optB88-vdW predicts that Va$_\text{S}$[0] (site 2 of 4) in orthorhombic WMo$_3$S$_8$ (Pmm2) (24-atom cell, from the pure elements) (remark: doubtful: it includes the strain energy of another functional's geometry) has a ΔE$_f$ of 3.13 eV.
PBE predicts that Va$_\text{Nb}$[0] in orthorhombic TaNbAsP (Imm2) (36-atom cell, from the pure elements) (remark: doubtful: it includes the strain energy of another functional's geometry) has a ΔE$_f$ of 3.86 eV.
PBEsol gives B$_\text{i}$[0] in L10 VIr (P4/mmm) (under +0.75% of biaxial strain in the (001) plane, 32-atom cell, Ir-rich) a ΔE$_f$ of 0.12 eV.
r2SCAN gives Va$_\text{Al}$[0] (next to 3 As and 1 P) in trigonal Al$_2$PAs (P3m1) (36-atom cell, from the pure elements) (remark: doubtful: it includes the strain energy of another functional's geometry) a ΔE$_f$ of 4.78 eV.
PBEsol predicts that a neutral O vacancy (next to 2 W) in WO3 (P4/nmm) (32-atom cell, O-rich) has a ΔE$_f$ of 3.66 eV.
RPBE predicts that Va$_\text{Ge}$[0] (site 4 of 7) in trigonal Ge$_7$Si (P3m1) (32-atom cell, Si-rich) has a ΔE$_f$ of 2.17 eV.
PBE gives Ga$_\text{Sb}$[0] in rhombohedral InGaAsSb (R3m) (28-atom cell, from the pure elements) (remark: doubtful: it includes the strain energy of another functional's geometry) a ΔE$_f$ of 1.12 eV.
rVV10 predicts that Va$_\text{Pt}$[0] in monoclinic PtPdSe$_4$ (P2/m) (24-atom cell, from the pure elements) (remark: doubtful: the cell, or its vacuum, may be too small for this result) has a ΔE$_f$ of 2.22 eV.
PET-OMat-S (machine-learned potential) predicts that H$_\text{i}$[0] in zincblende gallium mononitride (32-atom cell, Ga-rich) has a ΔE$_f$ of 1.46 eV.
r2SCAN gives Va$_\text{Si}$[0] (4-fold site) in orthorhombic Ge$_3$Si$_3$N$_8$ (Imm2) (28-atom cell, from the pure elements) (remark: doubtful: it includes the strain energy of another functional's geometry) a ΔE$_f$ of 9.09 eV.
PBE gives Al$_\text{i}$[0] in trigonal Ga$_5$AlN$_6$ (P31m) (36-atom cell, from the pure elements) a ΔE$_f$ of 6.76 eV.
revPBE predicts that Va$_\text{Si}$[0] in cubic TaNiSi (F$\bar{4}$3m) (24-atom cell, from the pure elements) (remark: doubtful: it includes the strain energy of another functional's geometry) has a ΔE$_f$ of 1.72 eV.
PBE predicts that Va$_\text{Ga}$[0] (site 1 of 2) in monoclinic In$_3$Ga$_2$PAs$_4$ (Cm) (30-atom cell, from the pure elements) has a ΔE$_f$ of 3.16 eV.
WC predicts that Va$_\text{H}$[0] in a sheet of anhydrous lithium hydroxide (24-atom cell, from the pure elements) has a ΔE$_f$ of 3.11 eV.
PBE+D3(BJ) gives Si$_\text{i}$[0] in tetragonal GeSiS$_4$ (I$\bar{4}$) (30-atom cell, from the pure elements) (remark: doubtful: it includes the strain energy of another functional's geometry) a ΔE$_f$ of 1.74 eV.
PET-OMat-S (machine-learned potential) gives Va$_\text{Sb}$[0] in rhombohedral GST-124 (R$\bar{3}$m) (28-atom cell, from the pure elements) a ΔE$_f$ of 0.25 eV.
PBEsol gives a neutral Sb vacancy in LaScSb (I4/mmm) (30-atom cell, from the pure elements) a ΔE$_f$ of 4.23 eV.
LDA predicts that Va$_\text{Te}$[0] in rhombohedral Cd$_4$Te$_3$Se (R3m) (under -3% of biaxial strain in the (111) plane, 32-atom cell, from the pure elements) (remark: doubtful) has a ΔE$_f$ of 1.80 eV.
PBEsol gives a neutral La vacancy in CaCu5-type LaNi5 (P6/mmm) (36-atom cell, La-rich) a ΔE$_f$ of 4.88 eV.
PET-OMAD-S (machine-learned potential) gives Va$_\text{Sn}$[0] (site 2 of 4) in trigonal Sn$_4$Ge$_7$Si (P3m1) (36-atom cell, from the pure elements) a ΔE$_f$ of 1.86 eV.
LDA predicts that neutral interstitial gallium (Ga_{i}) in InGaAl4N6 (Cm) (24-atom supercell, referenced to the pure elements) (remark: doubtful: it includes the strain energy of another functional's geometry) has a ΔE$_f$ of 7.62 eV.
r2SCAN predicts that a neutral Ga-on-Al antisite (site 2 of 3) in GaAlN2 (Cm) (36-atom cell, from the pure elements) has a ΔE$_f$ of 1.97 eV.
SevenNet-0 (machine-learned potential) gives Va$_\text{C}$[0] in rhombohedral ZrTaC$_2$ (R$\bar{3}$m) (28-atom cell, from the pure elements) a ΔE$_f$ of 1.27 eV.
LDA predicts that F$_\text{i}$[0] in rutile germanium(IV) oxide (P4$_2$/mnm) (24-atom cell, O-rich) (remark: doubtful: it includes the strain energy of another functional's geometry) has a ΔE$_f$ of 2.38 eV.